{"formula": "CdF2 (cadmium difluoride)", "case": "free-standing 2D crystal, ε_xx = +3.2%, other strain components zero, x ∥ shortest lattice vector", "xc": "PET-OMat-S (machine-learned potential)", "lowest Γ-point phonon frequency excluding acoustic modes (imaginary reported as negative) [1/cm]": 225.3}
{"formula": "ScAlBN3", "sg": "P3m1", "xc": "MACE-MPA-0 (machine-learned potential)", "lowest Γ-point phonon frequency excluding acoustic modes (imaginary reported as negative) [1/cm]": 57.43}
{"formula": "Sn2ZnO3", "sg": "Cmm2, No. 35", "xc": "SevenNet-l3i5+D3(BJ) (machine-learned potential)", "lowest Γ-point phonon frequency excluding acoustic modes (imaginary reported as negative) [1/cm]": 48.86}
{"formula": "Th2Zn", "sg": "I4/mcm", "xc": "DFT-PBEsol", "lowest Γ-point phonon frequency excluding acoustic modes (imaginary reported as negative) [1/cm]": 46.64}
{"formula": "MgLaScO4", "sg": "I4mm, No. 107", "xc": "CHGNet 0.3.0 (machine-learned potential)", "lowest Γ-point phonon frequency excluding acoustic modes (imaginary reported as negative) [1/cm]": -230.3}
{"formula": "tetragonal perovskite potassium metaniobate", "case": "uniaxially strained by +2.4% along [100]", "expt.": "unstrained KNbO3 (Amm2): electronic permittivity 4.69, refractive index 2.2 (single crystal, at 633 nm)", "xc": "r2SCAN+D3(BJ)", "lowest Γ-point phonon frequency excluding acoustic modes (imaginary reported as negative) [1/cm]": -261.5, "relative permittivity ε_r (electronic contribution, averaged over directions)": 5.275, "mean long-wavelength refractive index": 2.297}
{"formula": "cubic dimagnesium stannide", "xc": "PET-OMat-S (machine-learned potential)", "lowest Γ-point phonon frequency excluding acoustic modes (imaginary reported as negative) [1/cm]": 174.5}
{"formula": "beta-iron monoselenide", "sg": "P4/nmm, No. 129", "xc": "rVV10", "remark": "not the ground state; doubtful", "lowest Γ-point phonon frequency excluding acoustic modes (imaginary reported as negative) [1/cm]": 138.0}
{"formula": "HfZr2S6", "sg": "P-3m1, No. 164", "xc": "MACE-MPA-0 (machine-learned potential)", "lowest Γ-point phonon frequency excluding acoustic modes (imaginary reported as negative) [1/cm]": 42.34}
{"formula": "BaAu2ZrSe4", "sg": "Imm2, No. 44", "xc": "MACE-MPA-0 (machine-learned potential)", "lowest Γ-point phonon frequency excluding acoustic modes (imaginary reported as negative) [1/cm]": -70.98}
{"formula": "KO3Cl phase II", "sg": "R3m", "expt.": "KO3Cl (P21/m): size of the birefringence 0.115 (at 589 nm); KO3Cl (monoclinic, P21/m): refractive index 1.409 (at 589 nm, lower of two listed indices)", "xc": "DFT-PBEsol", "lowest Γ-point phonon frequency excluding acoustic modes (imaginary reported as negative) [1/cm]": 97.54, "relative permittivity ε_r (electronic contribution, averaged over directions)": 2.481, "mean long-wavelength refractive index": 1.575, "n_e − n_o": -0.125}
{"formula": "ordered Hf0.5Ti0.5O2", "sg": "P-4m2, No. 115", "case": "in the HfZrO4 lattice", "xc": "SevenNet-l3i5 (machine-learned potential)", "lowest Γ-point phonon frequency excluding acoustic modes (imaginary reported as negative) [1/cm]": -159.9}
{"formula": "rhombohedral bismuth iron oxide", "case": "under an applied pressure of 10 GPa", "xc": "SevenNet-l3i5 (machine-learned potential)", "lowest Γ-point phonon frequency excluding acoustic modes (imaginary reported as negative) [1/cm]": 105.9}
{"formula": "wurtzite boron monoarsenide", "xc": "PET-OMat-S+D3(BJ) (machine-learned potential)", "lowest Γ-point phonon frequency excluding acoustic modes (imaginary reported as negative) [1/cm]": 122.4}
{"formula": "In3P2As", "sg": "P3m1", "case": "+0.75% biaxial strain in the (0001) plane", "xc": "PET-OMat-S+D3(BJ) (machine-learned potential)", "lowest Γ-point phonon frequency excluding acoustic modes (imaginary reported as negative) [1/cm]": 40.40}
{"formula": "Ba3SnTi2O9", "sg": "Cmmm, No. 65", "xc": "DFT-PBEsol", "lowest Γ-point phonon frequency excluding acoustic modes (imaginary reported as negative) [1/cm]": -229.0, "relative permittivity ε_r (electronic contribution, averaged over directions)": 5.787, "mean long-wavelength refractive index": 2.406}
{"formula": "SnS2 (stannic sulfide)", "sg": "Fd-3m, No. 227", "xc": "DFT-PBEsol", "lowest Γ-point phonon frequency excluding acoustic modes (imaginary reported as negative) [1/cm]": 56.46}
{"formula": "ordered AlP0.6As0.4", "sg": "R3m, No. 160", "xc": "DFT-PBE", "lowest Γ-point phonon frequency excluding acoustic modes (imaginary reported as negative) [1/cm]": 60.27}
{"formula": "Na2CoSiO4 (sodium cobalt orthosilicate)", "sg": "C2/m, No. 12", "xc": "PET-OMat-S (machine-learned potential)", "lowest Γ-point phonon frequency excluding acoustic modes (imaginary reported as negative) [1/cm]": 174.7}
{"formula": "3R-MoSe2", "sg": "R3m", "case": "-3% biaxial strain in the (0001) plane", "xc": "PET-MAD-S 1.6+D3(BJ) (machine-learned potential)", "lowest Γ-point phonon frequency excluding acoustic modes (imaginary reported as negative) [1/cm]": 165.4}
{"formula": "ordered In0.5Ga0.5S", "sg": "P-6m2, No. 187", "xc": "PBE+D3(BJ)", "lowest Γ-point phonon frequency excluding acoustic modes (imaginary reported as negative) [1/cm]": 24.93}
{"formula": "In4GaAlN6", "sg": "P3m1", "xc": "GFN1-xTB (tight binding)", "lowest Γ-point phonon frequency excluding acoustic modes (imaginary reported as negative) [1/cm]": 37.16}
{"formula": "TiTaRu2", "sg": "Fm-3m, No. 225", "xc": "PET-MAD-S 1.6 (machine-learned potential)", "lowest Γ-point phonon frequency excluding acoustic modes (imaginary reported as negative) [1/cm]": 158.3}
{"formula": "LaSO", "sg": "Cmce, No. 64", "case": "uniaxially strained by +1.5% along [100]", "xc": "MACE-MPA-0 (machine-learned potential)", "lowest Γ-point phonon frequency excluding acoustic modes (imaginary reported as negative) [1/cm]": 103.4}